r2SCAN meta-GGA run on orthorhombic RuCoCe2 in Pmmn, #59 finished: permittivity at 633 nm (ε1) = -2.0, permittivity at 633 nm (ε2) = 24
r2SCAN+rVV10 run on monoclinic IrPd2Te6 in C2/m, #12 finished: mean Bader charge (Pd) = -0.16 e, mean Bader charge (Ir) = -0.39 e, mean Bader charge (Te) = 0.12 e
r2SCAN meta-GGA run on monoclinic Cu3Mn4Sc2C3 in C2/c, #15 finished: volume = 11.7 Å³ per atom
r2SCAN+rVV10 run on triclinic ScNaBr3 in P-1, #2 finished: nearest neighbours (Sc–Br) = 2.69 Å, nearest neighbours (Na–Br) = 2.79 Å
HSE06 hybrid DFT run on tetragonal Bi2InAgBa in I-4m2, #119 finished: calculated band gap = 0.00 eV
r2SCAN meta-GGA run on orthorhombic PtRhFeNb in Pmmm, #47 finished: states at the Fermi level = 0.34 per eV per atom
r2SCAN meta-GGA run on monoclinic AlSeO4F in C2/c, #15 finished: electron density of states mass = 0.58 m_e, effective density of conduction states at 300 K = 1.1e+19 per cm³, distance to the next conduction band = 0.80 eV, hole mass = 3.1 m_e, hole density of states mass = 3.2 m_e, effective density of valence states at 300 K = 1.4e+20 per cm³
r2SCAN+rVV10 run on tetragonal Sr2NaSbO in P4/mmm, #123 finished: calculated least direct gap with spin-orbit coupling = 0.63 eV
r2SCAN meta-GGA run on trigonal Pu2ScBa3O9 in P-3m1, #164 finished: net moment = 0.00 μB per atom
r2SCAN meta-GGA run on tetragonal InMg2BaGe in I4mm, #107 finished: calculated band gap = 0.00 eV
r2SCAN meta-GGA run on La2IrAu in P21/m finished: mean Bader charge (La) = 1.44 e, mean Bader charge (Ir) = -1.66 e, mean Bader charge (Au) = -1.21 e
r2SCAN+rVV10 run on monoclinic IrBa4Se in C2/m, #12 finished: permittivity at 633 nm (ε1) = 2.8, permittivity at 633 nm (ε2) = 4.7
r2SCAN+SOC run on orthorhombic FeK3As2 in Ibam, #72 finished: magnetic anisotropy constant = 0.11 MJ/m³, magnetic anisotropy energy = 0.13 meV per magnetic atom
r2SCAN meta-GGA run on tetragonal RhVZr2 in P4/mmm, #123 finished: field gradient Vzz (Zr) = 0.53 ×10²¹ V/m², field gradient's asymmetry (Zr) = 0.00, quadrupole coupling size (Zr) = 2.25 MHz, highest NQR line (Zr) = 0.674 MHz, field gradient Vzz (V) = 2.87 ×10²¹ V/m², field gradient's asymmetry (V) = 0.00
r2SCAN+U shifted to the HSE06 gap run on double perovskite WMnCa2O6 finished: refractive index at long wavelengths = 2.14, electronic permittivity = 4.60, refractive index at 589 nm = 2.24, birefringence at long wavelengths = 0.026, birefringence at 589 nm = 0.032, Abbe number = 14
r2SCAN meta-GGA run on BaAgHgF6 in P1 finished: net moment = 0.11 μB per atom